Formula & Space group & Case & Theory & Remark & Result \\
\hline
α-quartz SiO2 & - & Hf-on-Si substitution complexed with an Al-on-Si substitution, charge 0, spin 1/2, about C1 symmetry, nucleus: Si with 4 O at 1.60 to 1.62 Å, 3.48 Å from the atom with the most spin & PBEsol on HSE06 geometries & HSE06, which gave the structure, may spread the hole too far & spin-up minus spin-down electron count in the atom's Voronoi cell 0.000 electrons \\
Si & - & Ni interstitial defect complexed with B at a substitutional site, charge 0, spin 1/2, about Cs symmetry, nucleus: Si with 4 Si at 2.35 to 2.37 Å, 4.68 Å from the atom with the most spin & r²SCAN on HSE06 geometries & another electronic state than HSE06's & spin-up minus spin-down electron count in the atom's Voronoi cell 0.012 electrons \\
rutile SnO2 & P42/mnm & Pt on Sn's site, charge +1, spin 1/2, about D2h symmetry, nucleus: Sn with 6 O at 2.06 to 2.07 Å, 4.77 Å from the atom with the most spin, mean of 4 alike & DD-PBE0 on HSE06 geometries & - & spin-up minus spin-down electron count in the atom's Voronoi cell 0.000 electrons \\
3C-SiC & - & Cu-on-Si substitution, 3C polytype, charge 0, spin 3/2, about Td symmetry, nucleus: Si with 4 C at 1.88 to 1.89 Å, 5.34 Å from the atom with the most spin, mean of 12 alike & DD-PBE0 on HSE06 geometries & - & spin-up minus spin-down electron count in the atom's Voronoi cell -0.001 electrons \\
rutile GeO2 & P4_2/mnm, #136 & Ni-on-Ge substitution, charge -2, spin 1, about D2h symmetry, nucleus: Ni with 6 O at 1.99 to 2.01 Å, part of the defect and with the most spin & PBEsol on HSE06 geometries & - & spin-up minus spin-down electron count in the atom's Voronoi cell 1.549 electrons \\
diamond-cubic Ge & Fd-3m & Ga on Ge's site next to a vacancy of Ge, at the measured lattice, charge -2, spin 1/2, about Cs symmetry, nucleus: Ge with 4 Ge at 2.45 to 2.48 Å, 4.29 Å from the atom with the most spin, mean of 2 alike & DD-PBE0 on HSE06 geometries & probably depends on the cell's size; sensitive to the k-mesh & spin-up minus spin-down electron count in the atom's Voronoi cell 0.019 electrons \\
rutile TiO2 & - & Ag-on-Ti substitution, charge 0, spin 1/2, about D2h symmetry, nucleus: Ti with 6 O at 1.90 to 2.01 Å, 3.6 Å from the atom with the most spin, mean of 4 alike & PBEsol on HSE06 geometries & this charge is never the stable one & spin-up minus spin-down electron count in the atom's Voronoi cell 0.020 electrons \\
aluminum nitride AlN & - & Tc-on-Al substitution, charge +2, spin 1, about C3v symmetry, nucleus: Tc with 4 N at 1.89 to 1.94 Å, part of the defect and with the most spin & PBEsol on HSE06 geometries & - & spin-up minus spin-down electron count in the atom's Voronoi cell 1.321 electrons \\
C-type Y2O3 & - & N-on-O substitution complexed with a Ca-on-Y substitution, charge +1, spin 1/2, on the Y site with 6 O at a mean 2.28 Å, about C1 symmetry, nucleus: O with 4 Y at 2.22 to 2.35 Å, 3.01 Å from the atom with the most spin & r²SCAN on HSE06 geometries & - & spin-up minus spin-down electron count in the atom's Voronoi cell 0.008 electrons \\
monoclinic HfO2 & P21/c & Ba on Hf's site, charge -1, spin 1/2, about C1 symmetry, nucleus: Hf with 7 O at 2.04 to 2.21 Å, 2.16 Å from the atom with the most spin & r²SCAN on HSE06 geometries & this charge is never the stable one & spin-up minus spin-down electron count in the atom's Voronoi cell -0.006 electrons \\
hafnon (HfSiO4) & - & P-on-Si substitution complexed with a F-on-O substitution, charge +1, spin 1/2, about Cs symmetry, nucleus: P with 3 O at 1.54 Å, part of the defect and with the most spin & DD-PBE0 on HSE06 geometries & this charge is never the stable one & spin-up minus spin-down electron count in the atom's Voronoi cell 0.503 electrons \\
alpha-Al2O3 & R-3c, #167 & Y-on-Al substitution complexed with a Si-on-Al substitution, charge 0, spin 1/2, about C3 symmetry, nucleus: Si with 3 O at 1.71 Å, part of the defect and with the most spin & r²SCAN on HSE06 geometries & this charge is never the stable one & spin-up minus spin-down electron count in the atom's Voronoi cell 0.484 electrons \\
hafnium zirconium oxide HfZrO4 & Pc, #7 & Hf vacancy complexed with a W-on-Hf substitution, polar orthorhombic phase, Hf and Zr in alternate (001) planes, charge -1, spin 1/2, about C1 symmetry, nucleus: Hf with 7 O at 2.02 to 2.26 Å, 2.12 Å from the atom with the most spin & r²SCAN on HSE06 geometries & this charge is never the stable one & spin-up minus spin-down electron count in the atom's Voronoi cell -0.013 electrons \\
gallium arsenide GaAs & - & antisite Ga on the As sublattice complexed with a B-on-Ga substitution, charge -1, spin 1/2, about Cs symmetry, nucleus: Ga with 1 B at 2.12 Å and 3 Ga at 2.43 to 2.54 Å, part of the defect and with the most spin & r²SCAN on HSE06 geometries & - & spin-up minus spin-down electron count in the atom's Voronoi cell 0.208 electrons \\
β-Ga2O3 & - & Ir-on-Ga substitution, charge +2, spin 1, on the Ga site with 6 O at a mean 2.00 Å, about Cs symmetry, nucleus: Ir with 6 O at 1.91 to 2.01 Å, part of the defect and with the most spin & DD-PBE0 on HSE06 geometries & - & spin-up minus spin-down electron count in the atom's Voronoi cell 1.217 electrons \\
indium phosphide InP & - & P vacancy complexed with a Si-on-In substitution, charge +1, spin 1/2, about Cs symmetry, nucleus: P with 4 In at 2.54 to 2.59 Å, 6.62 Å from the atom with the most spin, mean of 2 alike & PBEsol on HSE06 geometries & - & spin-up minus spin-down electron count in the atom's Voronoi cell 0.018 electrons \\
gallium nitride GaN & - & P-on-N substitution complexed with a Li-on-Ga substitution, charge -1, spin 1/2, about C3v symmetry, nucleus: P with 3 Ga at 2.24 Å and 1 Li at 2.37 Å, part of the defect and with the most spin & r²SCAN on HSE06 geometries & - & spin-up minus spin-down electron count in the atom's Voronoi cell 0.474 electrons \\
monoclinic ZrO2 & P21/c & La on Zr's site next to N on O's site, charge +3, spin 1/2, on the O site with 3 Zr at a mean 2.09 Å, about C1 symmetry, nucleus: Zr with 7 O at 2.02 to 2.30 Å and 1 N at 2.58 Å, 2.58 Å from the atom with the most spin & hybrid DFT (HSE06) & - & spin-up minus spin-down electron count in the atom's Voronoi cell 0.002 electrons; integrated s spin density inside the atomic PAW sphere 0.001 electrons \\
hexagonal La2O3 & - & Mn-on-La substitution, charge -1, spin 5/2, about C3v symmetry, nucleus: La with 7 O at 2.37 to 2.82 Å, 3.91 Å from the atom with the most spin, mean of 6 alike & hybrid DFT (HSE06) & - & spin-up minus spin-down electron count in the atom's Voronoi cell 0.004 electrons; atomic d spin population ρ_d (PAW sphere) 0.002 electrons; f-orbital spin population in the atom's PAW sphere 0.001 electrons \\
C & Fd-3m & Sn on C's site next to a vacancy of C, charge -1, spin 1/2, about C2h symmetry, nucleus: C with 3 C at 1.51 Å and 1 Sn at 2.08 Å, 2.84 Å from the atom with the most spin, mean of 2 alike & r²SCAN on HSE06 geometries & - & spin-up minus spin-down electron count in the atom's Voronoi cell -0.009 electrons \\
gallium phosphide GaP & - & P vacancy complexed with a Zn-on-Ga substitution, charge +1, spin 1/2, about C3v symmetry, nucleus: Ga with 3 P at 2.32 Å, with the most spin, mean of 3 alike & PBEsol on HSE06 geometries & this charge is never the stable one & spin-up minus spin-down electron count in the atom's Voronoi cell 0.192 electrons \\
sinoite (Si2N2O) & - & Ni-on-Si substitution, charge -2, spin 1, about C1 symmetry, nucleus: Si with 1 O at 1.65 Å and 3 N at 1.65 to 1.76 Å, 2.99 Å from the atom with the most spin & r²SCAN on HSE06 geometries & - & spin-up minus spin-down electron count in the atom's Voronoi cell 0.006 electrons \\